Simulation summary

Task: estimate the rVV10 result for a two-dimensional (2D) nanosheet of antimony telluride (No. 164) (2-layer stack).
Answer: energy of cleavage 0.39 J m⁻²

Task: estimate the r²SCAN result for the Ag2ZrHf (110) surface (No. 99) (9.7 Å thick film).
Answer: work function φ 4.23 eV

Task: estimate the GGA-PBEsol result for the ScBa2O4 (100) surface (No. 139) (10.3 Å thick film).
Answer: density of states within about 0.2 eV of the Fermi energy 1.087 states/eV per atom

Task: estimate the LDA result for a neutral Ni-on-Al antisite (12-fold site) in Ti6Ni7Al16 (Fm-3m) (29-atom cell, from the pure elements) (remark: doubtful: it includes the strain energy of another functional's geometry).
Answer: E_form 0.45 eV